Simulation summary

RPBE//rev-vdW-DF2 run on adlayer of atomic Mo on Mo(111), 1.2 nm² cell (remark: not checked against measurements; lies above a mixture of thinner and denser layers in rev-vdW-DF2) finished: average formation energy per adsorbed species at 3.3 per square nanometre, referred to solid molybdenum = 0.12 eV, average formation energy per adsorbed species at 7.5 per square nanometre, referred to solid molybdenum = 0.04 eV, average formation energy per adsorbed species at 9.2 per square nanometre, referred to solid molybdenum = 0.11 eV, average formation energy per adsorbed species at 11.6 per square nanometre, referred to solid molybdenum = 0.03 eV, average formation energy per adsorbed species at 13.3 per square nanometre, referred to solid molybdenum = 0.04 eV
optB88-vdW//rev-vdW-DF2 run on adlayer of TiCp on Si-terminated C49-TiSi2(021) (axes a < c < b), 1.9 nm² cell (remark: not checked against measurements; a forced packing, past saturation; the program warned about an electronic state) finished: integral formation energy per adsorbate at 4.7 nm⁻², Ti(s)/CH4(g)/H2(g) references = 4.15 eV
optB88-vdW//rev-vdW-DF2 run on acac-covered Ru(10-11), 0.93 nm² cell, acac: acetylacetonate (remark: not checked against measurements; at best metastable in rev-vdW-DF2; a forced packing, past saturation) finished: integral formation energy per adsorbate at 5.4 nm⁻² coverage, vs. CH4(g), H2O(g) and H2(g) = 5.01 eV
rev-vdW-DF2 run on H adlayer on the Si-terminated t-MoSi2(112) surface, 1.24 nm² cell (remark: not checked against measurements) finished: ΔEf per adsorbate at 0.8 nm^-2 vs. H2(g), mean = -0.52 eV, ΔEf per adsorbate at 2.4 nm^-2 vs. H2(g), mean = -0.47 eV, ΔEf per adsorbate at 4.8 nm^-2 vs. H2(g), mean = -0.38 eV, ΔEf per adsorbate at 7.3 nm^-2 vs. H2(g), mean = -0.35 eV, ΔEf per adsorbate at 9.7 nm^-2 vs. H2(g), mean = -0.34 eV, ΔEf per adsorbate at 12.1 nm^-2 vs. H2(g), mean = -0.25 eV
RPBE//rev-vdW-DF2 run on Rh(111) slab with a CH adsorbate layer, 1.01 nm² cell finished: average formation energy per adsorbate at a coverage of 13.9 nm⁻², relative to gas-phase CH4 and H2 = 1.68 eV, average formation energy per adsorbate at a coverage of 15.9 nm⁻², relative to gas-phase CH4 and H2 = 1.86 eV
r2SCAN+rVV10//rev-vdW-DF2 run on CH2CHCH2 adlayer on Si-terminated CoSi2(111), 1.12 nm² cell (remark: not checked against measurements; the surface itself rearranges; the thin slab's top layer has slid) finished: average formation energy per adsorbate at a coverage of 4.5 nm⁻², relative to gas-phase CH4 and H2 = 2.85 eV, average formation energy per adsorbate at a coverage of 5.4 nm⁻², relative to gas-phase CH4 and H2 = 2.92 eV, average formation energy per adsorbate at a coverage of 6.3 nm⁻², relative to gas-phase CH4 and H2 = 2.99 eV, average formation energy per adsorbate at a coverage of 8.1 nm⁻², relative to gas-phase CH4 and H2 = 3.18 eV